First-principles data

Q: What does LDA on r2SCAN+rVV10 geometries give for a shorted capacitor of wurtzite Al0.86B0.14N (0001) between Si-ended NiSi2(111) electrodes (8 cation planes thick, ordered alloy with zigzag chains of the rarer cation, fluorite-type NiSi2 strained to fit the film, abrupt single-domain model) (remark: the same calculation in HSE06 missed its lab check; the electrode is strained by up to 5.8%; an electrode reconstructed)?
A: The E_C − E_F at the interface that the polarisation points away from is 1.84 eV, the E_C − E_F at the interface that the polarisation points towards is 2.43 eV, the p-type SBH (polarization away from the interface) is 2.77 eV and the hole barrier height for polarization directed toward the interface is 2.18 eV.

Task: estimate the HISS result for a nearest-neighbor Al_Si–V_Si pair in 4H-CSi in P63mc, #186 (hk configuration on Si sites, total magnetic moment 2 μ_B for q = -1 and 3 μ_B for q = -2) (remark: the same atoms are lower as another defect; the spin is unsure; may be a broken-symmetry spin state; the pair isn't bound at some charges; such values missed their lab check).
Answer: E_rel (q = -1, from the q = -2 geometry) 0.26 eV, Huang–Rhys factor for lattice relaxation after the charge-state change -2 → -1, evaluated in charge state -1 3.8, effective harmonic phonon energy of the q = -1 potential energy curve in the -1/-2 configuration coordinate diagram 56 meV, E_rel (q = -2, from the q = -1 geometry) 0.26 eV, Huang–Rhys factor for lattice relaxation after the charge-state change -1 → -2, evaluated in charge state -2 3.8 and effective harmonic phonon energy of the q = -2 potential energy curve in the -1/-2 configuration coordinate diagram 56 meV

Q: What does RPBE on rescaled r2SCAN geometries give for interstitial F in ZrB2 in P6/mmm (most stable site, F next to 3 Zr and 8 B, F taken from HF with release of H2) (remark: not checked against measurements)?
A: The solution energy without ZPE correction is 5.95 eV and the ΔE_sol (with r2SCAN ZPE correction) is 5.93 eV.

Task: estimate the rev-vdW-DF2//r2SCAN+rVV10 result for the ligand transfer O* + CF4 → O-CF3* + F*, which hands F to a top In atom (originally bonded to 5 O) on bare bixbyite In2O3(111) surface (cell area 1.78 nm²) (remark: not checked against measurements; the ligand ends on another atom).
Answer: forward activation barrier starting from the adsorbed reactant 2.31 eV, E_TS − E_separated reactants 2.10 eV, reverse activation barrier, E_a,rev 3.79 eV and overall barrier height, max(E_j − E_i) for state j after state i 2.31 eV